Computed values

Task: estimate the r²SCAN on HSE06 geometries result for a complex of substitutional Mg on the Si site and the O interstitial in 4H-carborundum (space group P6_3mc) (4H polytype, charge +1, spin 1/2, on the quasi-cubic site of Si, about C1 symmetry, nucleus: Si with 4 C at 1.86 to 1.88 Å, 1.86 Å from the atom with the most spin, the higher in isotropic coupling's size of 2 such) (remark: the isotropic part lacks core polarization).
Answer: ²⁹Si Fermi contact term 26.4 MHz and axial spin-dipolar term b of the ²⁹Si A-tensor (A∥ = a_iso + 2b) 0.79 MHz